DFT results

Q: What does HSE06 on r2SCAN+rVV10 geometries give for a free-standing (001) film of 2 cation layers cut from polar orthorhombic (Pca21) ZrO2 (polar axis c, with 2 H2O taken up on each face per 27 Å² cell) (remark: not checked against measurements; it may have no barrier to the lower form; sensitive to the arrangement of H; only metastable; the k-mesh can miss a band edge)?
A: The electron affinity (from the bulk band edge, polarization's positive face) is 0.94 eV and the electron affinity (from the bulk band edge, polarization's negative face) is 1.25 eV.

Task: estimate the r2SCAN+rVV10 result for a freestanding (100)-oriented antipolar Pbca Hf0.5Zr0.5O2 thin film with a thickness of 6 cation layers (indexed on a 10.0 × 5.2 × 5.1 Å cell, Hf and Zr in alternate planes, with 2 HCl taken up on each face per 27 Å² cell) (remark: not checked against measurements; sensitive to the arrangement of H; the k-mesh can miss a band edge).
Answer: electron affinity (from the bulk band edge, mean of both faces) 4.38 eV